Calculated properties

Q: What does PBE+U give for rock-salt MnO (Fm-3m)?
A: The largest atomic moment is 4.27 μB, the magnetisation is 0.00 T and the lead of parallel spins over the best other order is -64 meV per magnetic atom.
In experiments on it, the ordered moment is 5 μB (for Mn, neutron diffraction).

Task: estimate the DFT-r2SCAN result for LaMnO6Ru (P312).
Answer: net moment 0.00 μB/atom

Task: estimate the DFT-r2SCAN result for O4Sr2Tc (I4/mmm).
Answer: energy of formation -2.62 eV/atom

Q: What does DFT-r2SCAN give for BeF6K6MoO4 (R3m)?
A: The energy of formation is -2.80 eV/atom.

Q: What does DFT-r2SCAN give for alpha-MnAs (P63/mmc)?
A: The energy of formation is -0.45 eV/atom.
As measured, it has a formation enthalpy of -14 kcal/mol (298 K).

Task: estimate the DFT-r2SCAN result for antifluorite Li2Te.
Answer: energy of formation -1.20 eV/atom
Experimentally, it has a formation enthalpy of -85 kcal/mol, or -1.23 eV/atom (298 K).

Q: What does DFT-r2SCAN give for Mo2Ni3Si (P63/mmc) (remark: the magnetic order is undecided)?
A: The largest atomic moment is 0.42 μB, the magnetisation is 0.23 T, the size of the spin polarisation at Fermi level is 16 % and the lead of parallel spins over the best other order is 0.0 meV per magnetic atom.

Q: What does DFT-r2SCAN give for CeNiP (P63/mmc)?
A: The density is 7.08 g/cm³, the energy above competing phases is 7 meV/atom, the cohesive energy is 5.27 eV/atom and the states at Fermi level is 0.74 per eV per atom.

Task: estimate the DFT-HSE06 result for Li3Sb (Fm-3m).
Answer: calculated band gap 1.19 eV
In the lab, Li3Sb (Fm-3m) shows a band gap of 1.25 eV (β).

Q: What does DFT-r2SCAN give for FSeY (P4/nmm)?
A: The density is 5.84 g/cm³ and the cohesive energy is 5.69 eV/atom.

Q: What does DFT-r2SCAN give for AsCsSr (P4/nmm)?
A: The volume is 41.5 Å³/atom.

Task: estimate the DFT-r2SCAN result for MnOSiTh (P4/nmm).
Answer: density 7.96 g/cm³, energy above competing phases 80 meV/atom, cohesive energy 6.06 eV/atom and states at Fermi level 0.09 per eV per atom